With r²SCAN+U+rVV10, we obtain for Cl8LiMn2Rb3 (P-3m1, trigonal) a Bader partial charge averaged over Rb sites of 0.88 e, a Bader partial charge averaged over Li sites of 0.92 e, a Bader partial charge averaged over Mn sites of 1.40 e and a Bader partial charge averaged over Cl sites of -0.79 e.